Nb₃₂Mg₁₅CaO₉₆ (space group C2) | HSE06 | calculated band gap with spin-orbit coupling: 5.22 eV
Al₁₅BiAs₁₆S₄₈ (space group Cm) | HSE06 | calculated band gap with spin-orbit coupling: 1.67 eV
Al₃₁BiN₃₂ (space group P4̄3m) | HSE06 | calculated band gap with spin-orbit coupling: 1.41 eV
GaAl26P27 (space group F-43m) | B3LYP | calculated band gap with spin-orbit coupling: 2.97 eV | density: 2.35 g/cm³ | energy above competing phases: 1 meV/atom
Mo₇SF₄₈ (space group Im3̄m) | HSE06+D3 | calculated band gap with spin-orbit coupling: 5.96 eV | density: 2.65 g/cm³ | energy above competing phases: 22 meV/atom
Al₈Cd₁₆Ag₇LiS₃₂ (space group I4̄2m) | r2SCANh | calculated band gap with spin-orbit coupling: 2.49 eV | density: 4.26 g/cm³ | energy above competing phases: 1 meV/atom
ordered Hf₀.₈₇₅Zr₀.₁₂₅O₂ (space group P1̄) | HSE06 | calculated band gap with spin-orbit coupling: 5.59 eV
SnCu₈Si₃S₁₂ (space group P1) | B3LYP | calculated band gap with spin-orbit coupling: 1.88 eV | density: 3.89 g/cm³ | energy above competing phases: 5 meV/atom